Compound, Symmetry, Functional, Result
HfTiV4H8, I-4, PET-MAD-S 1.6 (machine-learned potential), arithmetic mean of the Voigt and Reuss shear moduli 49.12 GPa; Hill-averaged Young's modulus 133.1 GPa; frequency of the highest optical mode at Γ in the computed cell 1466 cm-1; HfV₂H₄–TiV₂H₄ mixing energy (I41/a endmembers as reference) 0.687 meV/atom; VRH Poisson's ratio 0.355; longitudinal sound speed in the polycrystalline material 5.685 km s⁻¹
ordered MgTe₀.₁₂₅S₀.₃₇₅Se₀.₅, "R3̄m, no. 166", PET-OMAD-S (machine-learned potential), arithmetic mean of the Voigt and Reuss shear moduli 41.98 GPa; Hill-averaged Young's modulus 103.4 GPa; elastic modulus C11 119.6 GPa; elastic modulus C12 35.75 GPa; elastic modulus C13 37.25 GPa; elastic modulus C33 117.1 GPa